Calculated properties

zinc-blende GaP (space group F-43m), P on Ga's site, net spin 0 μB at charge 0 and 1 μB at charge -1 by r2SCAN (remark: such barriers missed their lab check, and real ones can be far lower) -> classical activation energy for electron capture at charge 0, from the CC diagram 0.00 eV, non-radiative electron-capture barrier by Marcus theory, starting from charge state 0 0.00 eV